Calculations on ZnTe (space group Cmcm) with PBEsol yield a mean distance to the nearest neighbour of 2.839 Å, a lattice constant a of 3.998 Å, a lattice constant b of 6.937 Å, a lattice constant c of 6.605 Å and a mean distance from the Zn site to its 8 nearest neighbours of 2.955 Å.

Calculations on MoO$_{6}$V$_{3}$ (space group R3) (+2.4% equibiaxial strain in (0001), other strain components zero) with r2SCAN yield a mean distance to the nearest neighbour of 2.031 Å, a shortest distance from O to its first shell of neighbours of 2.003 Å and a longest distance from O to its first shell of neighbours of 2.113 Å.

With PBE, we obtain for In3Sb2As (space group P3m1) (+0.75% shear strain between [0001] and [11-20]) a mean distance to the nearest neighbour of 2.772 Å, a shortest distance from As to its first shell of neighbours of 2.680 Å and a longest distance from As to its first shell of neighbours of 2.767 Å.

With PBEsol, we obtain for BaO$_{4}$RhSr (space group I4mm) (+2.4% equibiaxial strain in (001), other strain components zero) a mean distance to the nearest neighbour of 2.181 Å, a shortest distance from Sr to its first shell of neighbours of 2.592 Å and a longest distance from Sr to its first shell of neighbours of 2.852 Å.

Calculations on LiAsO2 (space group R-3m) (on the lattice of LiSbO2) with PBE yield a mean distance to the nearest neighbour of 2.317 Å and a mean distance from the As site to its 6 nearest neighbours of 2.279 Å.

With LDA, we obtain for a sheet of CoVS2Br2 (+2.25% biaxial strain in its plane) a mean distance to the nearest neighbour of 2.321 Å, a height between the outermost atoms of 5.502 Å, a shortest distance from V to its first shell of neighbours of 2.354 Å and a longest distance from V to its first shell of neighbours of 2.486 Å.

Calculations on In$_{2}$S$_{4}$Sr (space group Cccm) (sheared by +3% between the [010] and [100] axes) with PBE yield a mean distance to the nearest neighbour of 2.567 Å, a shortest distance from S to its first shell of neighbours of 2.454 Å and a longest distance from S to its first shell of neighbours of 2.579 Å.

With PBEsol, we obtain for AsO$_{8}$SbV$_{2}$ (space group P1) (using the SbAsTa$_{2}$O$_{8}$ cell parameters) a mean distance to the nearest neighbour of 1.800 Å and a mean distance from the V site to its 6 nearest neighbours of 1.947 Å.

Calculations on wurtzite MgO (space group P6$_{3}$mc) (sheared by +3.38% between the [1$\bar{1}$00] and [11$\bar{2}$0] axes) with PBEsol yield a mean distance to the nearest neighbour of 1.972 Å, a shortest distance from O to its first shell of neighbours of 1.972 Å and a longest distance from O to its first shell of neighbours of 1.993 Å.

Calculations on Fe3Li3Se4 (space group Cm) (on the lattice of Fe3Cu3Se4) with PBEsol yield a mean distance to the nearest neighbour of 2.368 Å and a mean distance from the Li site to its first shell of neighbours of 2.519 Å.

With PBEsol, we obtain for Br$_{4}$FNa$_{5}$ (space group I4/mmm) (using the Ag$_{5}$FBr$_{4}$ cell parameters) a mean distance to the nearest neighbour of 2.537 Å and a mean distance from the Na site to its first shell of neighbours of 2.715 Å.

Calculations on a sheet of GeSSe (+2.4% uniaxial strain in its plane, at right angles to a shortest lattice vector) with PBE yield a mean distance to the nearest neighbour of 2.482 Å, a height between the outermost atoms of 2.912 Å, a shortest distance from Se to its first shell of neighbours of 2.564 Å, a longest distance from Se to its first shell of neighbours of 2.576 Å and a transverse strain in the plane of -1.326 %.

Calculations on Ge$_{2}$Pb$_{2}$SSe$_{2}$Te (space group P4/mmm) (using the Pb$_{2}$Sn$_{2}$Se$_{2}$TeS cell parameters) with PBEsol yield a mean distance to the nearest neighbour of 2.946 Å and a mean distance from the Ge site to its 6 nearest neighbours of 3.035 Å.

Calculations on β-GaSe (+2% equibiaxial strain in (0001), other strain components zero) with PBE+D3(BJ) yield a mean distance to the nearest neighbour of 2.476 Å, a shortest distance from Ga to its first shell of neighbours of 2.451 Å and a longest distance from Ga to its first shell of neighbours of 2.500 Å.

Calculations on AlCoFeNi (space group P4mm) (sheared by +4.5% between the [100] and [001] axes) with PBEsol yield a mean distance to the nearest neighbour of 2.394 Å, a shortest distance from Ni to its first shell of neighbours of 2.418 Å and a longest distance from Ni to its first shell of neighbours of 2.867 Å.

With r2SCAN, we obtain for Ga$_{5}$InP$_{6}$ (space group P3m1) (sheared by +5.4% between the [1$\bar{1}$00] and [11$\bar{2}$0] axes) a mean distance to the nearest neighbour of 2.370 Å, a shortest distance from In to its first shell of neighbours of 2.469 Å and a longest distance from In to its first shell of neighbours of 2.552 Å.

With PBEsol, we obtain for AgAl$_{2}$CuSe$_{4}$ (space group I$\bar{4}$) (+2% equibiaxial strain in (001), other strain components zero) a mean distance to the nearest neighbour of 2.461 Å, a shortest distance from Cu to its first shell of neighbours of 2.456 Å and a longest distance from Cu to its first shell of neighbours of 2.456 Å.

With PBEsol, we obtain for BrHgMgP (space group R3m) (using the MgHgAsBr cell parameters) a mean distance to the nearest neighbour of 2.530 Å and a mean distance from the P site to its 4 nearest neighbours of 2.536 Å.

With LDA, we obtain for Ga$_{3}$In$_{2}$Ti$_{3}$ (space group P$\bar{6}$m2) (using the Sc$_{3}$In$_{2}$Ga$_{3}$ cell parameters) a mean distance to the nearest neighbour of 2.840 Å and a mean distance from the Ti site to its 12 nearest neighbours of 3.018 Å.

With PBE, we obtain for AlO$_{4}$V$_{2}$ (space group I4$_{1}$/amd) (-1.5% equibiaxial strain in (001), other strain components zero) a mean distance to the nearest neighbour of 1.848 Å, a shortest distance from O to its first shell of neighbours of 1.770 Å and a longest distance from O to its first shell of neighbours of 1.770 Å.

Calculations on a 2D form of ordered InTe$_{0.25}$S$_{0.75}$ (biaxial strain ε$_{∥}$ = +2%) with PBE yield a mean distance to the nearest neighbour of 2.614 Å, a height between the outermost atoms of 3.442 Å, a shortest distance from S to its first shell of neighbours of 2.558 Å and a longest distance from S to its first shell of neighbours of 2.606 Å.

With PBEsol, we obtain for BrFeNiSb (space group P3m1) (using the FeNiAsBr cell parameters) a mean distance to the nearest neighbour of 2.498 Å and a mean distance from the Sb site to its 6 nearest neighbours of 2.503 Å.

With PBE, we obtain for AgMnO$_{2}$ (space group P6$_{3}$/mmc) (using the AgCoO$_{2}$ cell parameters) a mean distance to the nearest neighbour of 1.984 Å and a mean distance from the Mn site to its 6 nearest neighbours of 1.943 Å.

With PBEsol, we obtain for GePt$_{2}$ (space group Pnma) (using the Ni$_{2}$Ge cell parameters) a mean distance to the nearest neighbour of 2.344 Å and a mean distance from the Pt site to its 13 nearest neighbours of 2.589 Å.